MACE-MPA-0 (machine-learned potential) run on silicon carbide (SiC) [P3m1, trigonal] finished: ΔE relative to P63mc = 0.96 meV atom⁻¹
RPA@r²SCAN run on Te₂Se [P3̄m1, trigonal] finished: ΔE relative to P63mc = 42.87 meV atom⁻¹
revTPSS run on ScAgNiGa [P6̄m2, hexagonal] (remark: doubtful: it includes the strain energy of another functional's geometry) finished: ΔE relative to P63mc = 6.58 meV atom⁻¹
LDA run on rock salt zinc sulphide [Fm3̄m, cubic] (remark: doubtful: it includes the strain energy of another functional's geometry) finished: ΔE relative to P63mc = 288.9 meV atom⁻¹
LDA run on indium selenide bromide (InSeBr) [P3m1, trigonal] (remark: doubtful: it includes the strain energy of another functional's geometry) finished: ΔE relative to P63mc = -0.81 meV atom⁻¹
SevenNet-l3i5 (machine-learned potential) run on CaAgAs [I4₁md, tetragonal] finished: ΔE relative to P63mc = 89.40 meV atom⁻¹
HSE06 run on InGeP [P3m1, trigonal] (remark: doubtful: it includes the strain energy of another functional's geometry) finished: ΔE relative to P63mc = -21.25 meV atom⁻¹